First-principles data

Formula, System, Theory, Remark, Result
contact between Al-terminated and Al2-terminated (110) faces of theta-phase CuAl2 with 14.7 oxygen atoms per square nanometer in between, "stack order bottom → top, close-packed rows ∥", LAK + Landauer transport, the same calculation in r2SCAN missed its lab check on sharp joins of pure metals; an idealized interface; may not be converged; a lower structure may exist, resistance-area product 18.8 fΩ m²; average probability of electron reflection 94.3 %; Landauer conductance per unit area 0.05004 ×10¹⁵ S/m²
a-Si3N4 surface bearing 4.3 NH2 groups and 4.3 NH groups per nm², "reaction N-H* + SiH2I2 → N-SiH2I* + HI, lateral cell area: 1.16 nm²", ωB97M-V//r²SCAN+rVV10 with a CCSD(T) cluster correction, not checked against measurements; its edge-sharing tetrahedra may be unusually reactive; one patch of a glass that a learned potential made; the slab has a lower form, reaction energy from the separated reactants to the separated products -0.39 eV
polar orthorhombic Hf0.5Zr0.5O2 (space group Pca2_1) with 12.5% of the cations replaced by La and 12.5% by Ta, "stress-free, single Hf12Zr12La4Ta4O64 special quasirandom structure, collective polarization reversal through the nonpolar tetragonal intermediate", PBEsol, not checked against measurements; the polar phase is strongly distorted, polarisation switching barrier 22.1 meV per formula unit; total energy change on polarization reversal with the dopant configuration frozen -7.8 meV per formula unit; P_s along c (ΔP/2) 40.0 μC/cm2
asymmetric 27.8° grain boundary (2 -8 7)/(-10 4 1) (Σ13) in fcc Ir, -, LAK + Landauer transport, the same calculation in r2SCAN missed its lab check, "resistance-area product 0.573 fΩ m²; average electron reflection coefficient, incident from the (2 -8 7) grain 52.7 %; average electron reflection coefficient, incident from the (-10 4 1) grain 53.8 %; Landauer conductance per unit area 0.9288 ×10¹⁵ S/m²"